Simulation summary

coherently strained Ag film on bare cubic TaN(100), film thickness 1 ML
functional: r²SCAN+rVV10
remark: depends on the slab's thickness, as the crystal is unstable; includes a change of the substrate itself; a soft, vacancy-free slab, unlike the real crystal
shortest distance from the first layer to substrate N: 2.61 Å
Bader charge per atom of the first layer: -0.22 e